Task: estimate the r²SCAN result for BaSrCo4O6 [C2/m].
Answer: average distance between Sr and its 8 nearest neighbours 2.688 Å and average distance between Ba and its 8 nearest neighbours 2.783 Å

Task: estimate the PBEsol result for SrWO4 (strontium tungstate) [P2/c].
Answer: average distance between Sr and its 8 nearest neighbours 2.569 Å

Q: What does PBEsol give for Ba3SrSn2O8 [Cm]?
A: The average distance between Sr and its 8 nearest neighbours is 2.754 Å and the average distance between Ba and its 8 nearest neighbours is 2.821 Å.

Q: What does r²SCAN give for BaSrPbF6 [Imm2]?
A: The average distance between Sr and its 8 nearest neighbours is 2.534 Å.

Q: What does r²SCAN give for Sr2CaCu3O6 [C2/m]?
A: The average distance between Sr and its 8 nearest neighbours is 2.586 Å and the average distance between Ca and its 8 nearest neighbours is 2.531 Å.